HSE06-D3(BJ)//r2SCAN+rVV10 predicts that the ligand transfer F* + Al(CH3)3 → CH3* + AlF(CH3)2, which hands CH3 to a top Ga atom (originally bonded to 3 F and 2 O; already with 1 CH3 in place of as many F) on fluorinated β-Ga2O3(010), with 11.6 F per nm² (1.37 nm² cell) (remark: not checked against measurements; the surface is metastable, as it has a lower form) has an energy change of reaction, separated reactants to products after desorption of 0.41 eV and an overall reaction energy for the lowest-energy surface structure found, separated reactants to separated products of 0.19 eV. r2SCAN+rVV10 predicts that tricarbonyl(trimethylenemethane)ruthenium adsorbed on a full inhibitor layer of benzenethiol (bound by PhSH → C6H5S* + ½ H2; 5.4 per nm²) on bare (111) face of copper (slab cell with a surface area of 1.48 nm²) has an interatomic distance of the closest molecule–inhibitor hydrogen–hydrogen pair of 2.28 Å, a Δz of the precursor's Ru from the undisturbed layer's top heavy atom, positive above it of 3.9 Å and a sum of the Bader net atomic charges over the adsorbed molecule of -0.01 e.